Calculated properties

compound	space group	functional	energy of formation [eV per atom]	experiment
Ni$_{2}$CoSe$_{2}$ (nickel cobalt selenide)	C2	r²SCAN	-0.20	-
Na$_{3}$Fe$_{4}$O$_{8}$ (sodium iron oxide)	P1	r²SCAN	-1.68	-
Na$_{5}$Fe$_{3}$O$_{8}$ (sodium iron oxide)	C2/m	r²SCAN	-1.65	-
SbSeI	P3m1	r²SCAN+rVV10	-0.32	SbSeI (Pnma): formation enthalpy -22.3 kcal/mol, or -0.322 eV/atom (vapour pressure measurement)